DFT results

Calculations on a free-standing 2D crystal of Zr2TeSe3 with GGA-PBEsol yield an avg. NN distance rNN of 2.701 angstrom, a distance between the outermost atomic planes of 3.446 angstrom, a unit-cell edge length a of 3.767 angstrom, a b lattice parameter of 6.545 angstrom, an average distance from Se to its 3 nearest neighbors of 2.670 angstrom and an average distance from Te to its 3 nearest neighbors of 2.903 angstrom.
Calculations on a free-standing 2D crystal of Mo2Se2TeS with GGA-PBE yield an avg. NN distance rNN of 2.552 angstrom, a distance between the outermost atomic planes of 3.792 angstrom, a unit-cell edge length a of 6.583 angstrom, a b lattice parameter of 6.849 angstrom, an average distance from Te to its 3 nearest neighbors of 2.795 angstrom and an average distance from S to its 3 nearest neighbors of 2.526 angstrom.
Calculations on a NbW(100) slab (space group #65) (8.0 Å thick film) with GGA-PBEsol yield an avg. NN distance rNN of 2.668 angstrom, a vertical distance between the film's topmost and bottommost nuclei of 6.299 angstrom and a shortest nearest-neighbor distance of 2.611 angstrom.
Calculations on a BaCuRuAs2(100) slab (space group #119) (6.2 Å thick film) with GGA-PBE yield an avg. NN distance rNN of 2.558 angstrom, a vertical distance between the film's topmost and bottommost nuclei of 4.884 angstrom and a shortest nearest-neighbor distance of 2.346 angstrom.
With GGA-PBEsol, we obtain for a HfTiC2(110) slab (space group #123) (6.7 Å thick film) an avg. NN distance rNN of 2.181 angstrom, a vertical distance between the film's topmost and bottommost nuclei of 4.552 angstrom and a shortest nearest-neighbor distance of 2.092 angstrom.
Calculations on the (11-20) surface of Cu2InAlSe4 (space group P-3m1) (5.9 Å film) with GGA-PBE yield an avg. NN distance rNN of 2.408 angstrom, a vertical distance between the film's topmost and bottommost nuclei of 4.332 angstrom and a shortest nearest-neighbor distance of 2.338 angstrom.
Calculations on an In2TeS(100) slab (space group #31) (8.4 Å thick film) with GGA-PBEsol yield an avg. NN distance rNN of 2.641 angstrom, a vertical distance between the film's topmost and bottommost nuclei of 7.457 angstrom and a shortest nearest-neighbor distance of 2.402 angstrom.
Calculations on a TiNbO4(100) slab (space group #65) (9.9 Å thick film) with GGA-PBEsol yield an avg. NN distance rNN of 1.917 angstrom, a vertical distance between the film's topmost and bottommost nuclei of 9.119 angstrom and a shortest nearest-neighbor distance of 1.817 angstrom.